Calculations on Ag2 Mo1 Pt1 Te6 in P-1 with r²SCAN+rVV10 yield a crystal density of 7.80 g/cm^3, an E_hull (compound itself excluded from the hull) of 78 meV per atom, an E_coh of 3.51 eV/atom and a density of states at the Fermi level of 0.23 per eV per atom.
Calculations on Eu2Y2Se5 in Pbam with r2SCAN yield a crystal density of 5.75 g/cm^3, an E_hull (compound itself excluded from the hull) of 24 meV per atom, an E_coh of 5.05 eV/atom and a density of states at the Fermi level of 0.27 per eV per atom.
Calculations on O18 Sr5 V6 in Cmmm with r2SCAN yield a crystal density of 5.19 g/cm^3, an E_hull (compound itself excluded from the hull) of 67 meV per atom, an E_coh of 5.98 eV/atom and a density of states at the Fermi level of 0.19 per eV per atom.
With r2SCAN, we obtain for Cd2 Cu2 O5 in P42/m a crystal density of 6.81 g/cm^3, an E_hull (compound itself excluded from the hull) of 139 meV per atom, an E_coh of 3.50 eV/atom and a density of states at the Fermi level of 0.28 per eV per atom.
Calculations on TiGeMoO6 in P42nm with r²SCAN+U yield a crystal density of 5.53 g/cm^3 and an E_hull (compound itself excluded from the hull) of 31 meV per atom.
With r²SCAN+rVV10, we obtain for F2 Ru1 S1 in Pc a crystal density of 4.82 g/cm^3, an E_hull (compound itself excluded from the hull) of 42 meV per atom, an E_coh of 4.34 eV/atom and a density of states at the Fermi level of 0.09 per eV per atom.
Calculations on W3SiN5 in P-31m with r2SCAN yield a crystal density of 11.41 g/cm^3, an E_hull (compound itself excluded from the hull) of 15 meV per atom, an E_coh of 6.57 eV/atom and a density of states at the Fermi level of 0.06 per eV per atom.
Calculations on Ta5VBi2 in I4/mcm with r²SCAN+rVV10 yield a crystal density of 15.00 g/cm^3, an E_coh of 6.17 eV/atom and a density of states at the Fermi level of 0.696 per eV per atom.
With r2SCAN, we obtain for Hf1 N3 Ni1 Y1 in C2/m a crystal density of 8.26 g/cm^3, an E_hull (compound itself excluded from the hull) of 240 meV per atom, an E_coh of 6.07 eV/atom and a density of states at the Fermi level of 0.32 per eV per atom.
Calculations on Mo2 O6 Sn1 in P21 with r2SCAN yield a crystal density of 6.54 g/cm^3, an E_hull (compound itself excluded from the hull) of 70 meV per atom and an E_coh of 5.47 eV/atom.
Calculations on K2Ba2GaGe2 in Cmcm with r2SCAN yield a crystal density of 3.50 g/cm^3, an E_hull (compound itself excluded from the hull) of 95 meV per atom, an E_coh of 2.73 eV/atom and a density of states at the Fermi level of 0.49 per eV per atom.
Calculations on Co1 Mn1 N2 Sr1 in C2/m with r2SCAN yield a crystal density of 4.86 g/cm^3, an E_hull (compound itself excluded from the hull) of 238 meV per atom and an E_coh of 4.30 eV/atom.